When KLiMnAs2O6 (space group P21) is calculated with r2SCANh, the largest atomic moment is 4.05 μB, the magnetisation is 0.00 T and the lead of parallel spins over the best other order is -3 meV per magnetic atom.